Calculated properties

At the vdW-DF2 level, silicon substituting for gallium (SiGa) (site 1 of 2) in In5Ga2P7 [R3m, rhombohedral] (1 of 6 replaced) shows a calculated E_gap (HOMO-LUMO) of 0.000 eV.

At the DFT-HSE06 level, Mg substituting for Au in AcAuAsH [P3m1] (1 in 8) shows a calculated E_gap (HOMO-LUMO) of 0.000 eV.

According to DFT-HSE06, RbScFeCl6 [P312] has a calculated E_gap (HOMO-LUMO) of 3.727 eV and a maximum atom-resolved spin moment of 3.657 μB.

At the DFT-r2SCAN level, a neutral native arsenic interstitial (As_i) in In6P3As2Sb [Pm, monoclinic] (24 atoms per supercell) shows a calculated E_gap (HOMO-LUMO) of 0.000 eV.